Computed values

HSE06 hybrid DFT run on IrB (space group P-6m2), (11-20) surface, 4.5 Å film (remark: doubtful: it includes the strain energy of another functional's geometry) finished: surface formation energy = 2.48 J/m^2
HSE06 hybrid DFT run on (101) Ti2Ag surface (space group I4/mmm), 11.3 Å film (remark: doubtful: it includes the strain energy of another functional's geometry) finished: surface formation energy = 2.06 J/m^2
r2SCAN+rVV10 run on ScCoP (space group Pnma), (010) surface, 5.6 Å film finished: surface formation energy = 2.39 J/m^2
r2SCAN meta-GGA run on (100) Ga2BN3 surface (space group Imm2), 8.8 Å film finished: surface formation energy = 1.54 J/m^2
HSE06 hybrid DFT run on (001) Mn2CuAs2O8 surface (space group P-1), 6.2 Å film (remark: doubtful: it includes the strain energy of another functional's geometry) finished: surface formation energy = 0.31 J/m^2
r2SCAN+SOC run on (110) TaCu2Al surface (space group P4/mmm), 6.1 Å film finished: surface formation energy = 2.01 J/m^2
PET-OMat-S (machine-learned potential) run on Cd3Hg2Te5 (space group Imm2), (100) surface, 6.9 Å film finished: surface formation energy = 0.17 J/m^2
PET-OMat-S (machine-learned potential) run on (110) Cr2Ta2C3 surface (space group C2/m), 8.6 Å film finished: surface formation energy = 2.68 J/m^2
HSE12s run on (10-10) Sc2RhGa3 surface (space group P63/mmc), 9.1 Å film (remark: doubtful: it includes the strain energy of another functional's geometry) finished: surface formation energy = 1.35 J/m^2
mBEEF run on (001) Ti2Ga surface (space group Cmcm), 4.5 Å film (remark: doubtful: it includes the strain energy of another functional's geometry) finished: surface formation energy = 1.89 J/m^2
WC run on (11-20) α-Zr2N2S surface, 7.2 Å film (remark: doubtful: it includes the strain energy of another functional's geometry) finished: surface formation energy = 1.77 J/m^2
SG4 run on (101) Nb5Se4 surface (space group I4/m), 9.7 Å film (remark: doubtful: it includes the strain energy of another functional's geometry) finished: surface formation energy = 1.58 J/m^2
DFT (PBEsol) run on (110) AuGa surface (space group Pnma), 7.8 Å film finished: surface formation energy = 0.94 J/m^2
DFT (PBEsol) run on (110) Ti2RuRh surface (space group Fm-3m), 4.3 Å film finished: surface formation energy = 2.21 J/m^2
optPBE-vdW run on Ni4Au2Sn7 (space group C2/m), (100) surface, 13.2 Å film (remark: doubtful: it includes the strain energy of another functional's geometry) finished: surface formation energy = 0.81 J/m^2
HSE06 hybrid DFT run on IrRh2CoAl4 (space group R-3m), (11-20) surface, 8.3 Å film (remark: doubtful: it includes the strain energy of another functional's geometry) finished: surface formation energy = 2.16 J/m^2
r2SCAN meta-GGA run on (100) BaSrZnP2 surface (space group Cmc21), 4.2 Å film finished: surface formation energy = 0.67 J/m^2
DFT (PBEsol) run on (11-20) LaHfSbO6 surface (space group P312), 5.4 Å film finished: surface formation energy = 1.17 J/m^2
DFT (PBEsol) run on (001) LaPd2Au surface (space group Pmma), 6.8 Å film finished: surface formation energy = 1.11 J/m^2
PET-OMat-S (machine-learned potential) run on (10-10) MgAu2AgAl2 surface (space group P-3m1), 11.6 Å film finished: surface formation energy = 1.02 J/m^2
r2SCAN meta-GGA run on (110) Au4Cu surface (space group I4/mmm), 8.1 Å film finished: surface formation energy = 1.16 J/m^2; vs measured: Cu0.2Au0.8 (alloy): mean surface energy 1.14 J/m² (1123 K)
HSE06 hybrid DFT run on BaAu2GaGe (space group P4/nmm), (100) surface, 9.2 Å film (remark: doubtful: it includes the strain energy of another functional's geometry) finished: surface formation energy = 0.75 J/m^2
r2SCAN meta-GGA run on (10-11) Sr4Pt2Au surface (space group R-3m), 8.8 Å film finished: surface formation energy = 0.56 J/m^2
r2SCAN meta-GGA run on (010) SrPt2As2 surface (space group P21/c), 8.9 Å film finished: surface formation energy = 0.67 J/m^2
PET-OMat-S (machine-learned potential) run on (100) PuCu2Si2 surface (space group I4/mmm), 5.9 Å film (remark: not the ground state) finished: surface formation energy = 1.53 J/m^2
r2SCAN meta-GGA run on (0001) NiSnSb surface (space group R-3m), 14.1 Å film finished: surface formation energy = 0.40 J/m^2
DFT-LDA run on (10-10) ReB2-type RuB2 surface, 10.0 Å film (remark: doubtful: it includes the strain energy of another functional's geometry) finished: surface formation energy = 2.64 J/m^2
HSE06 hybrid DFT run on (101) HfPt2 surface (space group I4/mmm), 12.7 Å film (remark: doubtful: it includes the strain energy of another functional's geometry) finished: surface formation energy = 1.99 J/m^2
SevenNet-0 (machine-learned potential) run on (010) InGa2AlO6 surface (space group C2/c), 9.0 Å film finished: surface formation energy = 1.00 J/m^2
PET-OMat-S (machine-learned potential) run on (10-10) Pt2PdSn6 surface (space group P-3m1), 15.7 Å film finished: surface formation energy = 0.59 J/m^2
MACE-MPA-0 (machine-learned potential) run on (010) NbVSb4 surface (space group Cm), 7.2 Å film finished: surface formation energy = 0.96 J/m^2
r2SCAN+SOC run on (001) Ti2Ge surface (space group I4/mmm), 7.1 Å film finished: surface formation energy = 1.64 J/m^2